We ran HSE06 hybrid DFT on a Ga DB (N_3 back-bonds) with added F, Si3N4 on polar GaN, near-interface (0.6 Å into the GaN from interface 1, the Ga face, (0001), of GaN against Si3N4) (remark: one site in one model; the site was built around H, so may be tight; a lower structure may be missing; not checked against measurements) and found that its E_b,F (positive if bound) w.r.t. interstitial F 4.9 Å into GaN at E_F = E_V(GaN) is 2.17 eV, its energy gained by moving F from an interstitial site 4.9 Å into GaN to the bound site, E_F at the gap centre of GaN is 4.38 eV and its E_b (positive = bound) vs. F_i at 4.9 Å depth in GaN, E_F = E_CBM of GaN is 3.63 eV.